Formula & Symmetry & System & Theory & Result & expt. \\
\hline
Cs₂LiNbTe₄ & Fddd & - & r2SCAN+rVV10 & theoretical minimum vertical gap between the valence and conduction bands 1.29 eV & - \\
ZrSnSe4 & P2/m & (001) surface & r²SCAN & E_vac − EF 6.2 eV & - \\
PtAg₇ & Fm3̄m & - & revTPSS & volume 16 A^3/atom & - \\
layered lithium cobalt oxide(101̄4) slab & R3̄m & spin polarisation off & r2SCAN+U & E_surf 1.4 J/m² & - \\
Sc₈HfN₆ & R3̄ & - & r²SCAN & r2SCAN electron-phonon resistivity at room temperature in the lowest-resistivity direction 17.55 uOhm cm & - \\
BGGSe & P1 & - & r2SCANh & theoretical band gap 3.0 eV & BaGa2GeSe6 (trigonal, R3): band gap 2.22 eV \\
AgFeV₂O₇ & P1̄ & - & r²SCAN & modulus of rigidity 36 GPa; elastic modulus 96 GPa & - \\
Pr12MgNi6 & Im-3 & (110) surface, no spin & r²SCAN & E_vac − EF 3.1 eV & - \\